Crystal  Case  Functional  Remark  Result
non-crystalline In–Ga–Zn oxide with [In]:[Ga]:[Zn] = 1:2:1  O atom (bonded to 1 In and 2 Ga; 2.86 Å from the defect) at an O vacancy holding two H (charge 0; as two H on metals; the missing O was bonded to 2 Ga and 1 Zn; nearest metals Zn at 1.7 Å, Ga at 1.9 Å, Ga at 2.1 Å, Ga at 3.1 Å and Zn at 3.3 Å)  DFT-r2SCAN  not checked against measurements; a learned potential made the glass; with the core hole its sign may differ  initial-state O 1s core-level binding energy shift relative to the O average in the defect-free film 0.26 eV; O 1s binding energy shift without final-state effects, relative to the same atom in the absence of the defect 0.27 eV
amorphous SiO2 with 4.1 OH per nm²  O atom (in C12H28HfO4; bonded to C and Hf; O-C 1.41 Å, O-Hf 1.93 Å; one of 2 alike) of reacted Hf(OiPr)4 (split into C9H21HfO3 (on O) and C3H7O (on Si)), coverage 0.34 per nm²  PBEsol ΔSCF on r²SCAN+rVV10 geometries  not checked against measurements; one small patch, and a learned potential made the glass; the surface is metastable, as it has a lower form; other products may be lower  core-level O 1s binding-energy shift (relative to O bonded to C and Hf in gaseous Hf(OiPr)4) -0.16 eV
AlN (aluminium nitride)  Ti-H pair (Ti_Al–Hᵢ), Cs geometry, charge q = -1  RPBE at r²SCAN's lattice  -  H-Ti bond distance at the defect site 1.736 Å
Mo(CH2CHCHCH2) adsorbed on Mo(110) precovered with 8.0 O per nm²  1.12 nm² cell  RPBE//rev-vdW-DF2  the same calculation in rev-vdW-DF2 missed its lab check on clean surfaces  formation energy relative to Mo(s), CH₄(g) and H₂(g) 5.76 eV